DFT results

1. m-hafnium(IV) oxide, Hf-site Ca neighboring O-site N, charge +2, at a 3-fold site of O, C1 symmetry, local vibrational mode: the highest of 2: HSE06 at r2SCAN's lattice (remark: its lab check passed, but had no case like this) harmonic frequency 1152 1/cm
2. amorphous SiO2 with 4.1 OH per nm², band of the O-H stretch of hydrogen-bonded OH bonded to Si (the higher in wavenumber of 2 such; one mode per cell) at the reacting site after the step O-H* + O-Hf(C5H5)(NMe2)2* → (O)2Hf(C5H5)(NMe2)* + HNMe2 (earlier: HfCp(NMe2)3 binds at O-H and loses NMe2 as HNMe2), 1.5 nm² cell: rev-vdW-DF2 (remark: such values missed their lab check in r2SCAN+rVV10; one small patch, and a learned potential made the glass; the product may have lower forms) harmonic vibrational frequency 3209 1/cm
3. diamond cubic elemental silicon [Fd-3m, #227], C interstitial defect neighboring a H interstitial defect, charge -1, C1 symmetry, local vibrational mode: the 2nd highest of 6, a bend or wag of H across its bond to C: HSE06 at r2SCAN's lattice harmonic frequency calculated in the 64-atom host supercell with one k-point 1089 1/cm
4. hydroxyl-bearing (111) face of In<sub>2</sub>O<sub>3</sub> (bixbyite structure) with 3.4 OH per nm² in bridging sites, band of the symmetric Hf-Cl stretch of Cl bonded to Hf (one mode per cell) at the reacting site after the step O-H* + HfCl4 → O-HfCl3* + HCl, 1.8 nm² supercell: GGA-PBEsol (remark: such values missed their lab check in r2SCAN+rVV10; the product may have lower forms; less sure, as it couples to atoms that were held) harmonic vibrational frequency 325 1/cm
5. β-Si3N4 [P63/m], Mg on Si's site, charge -1, Cs symmetry, local vibrational mode: the highest of 3, mostly of atoms other than the defect's Mg: RPBE at r2SCAN's lattice harmonic frequency 1202 1/cm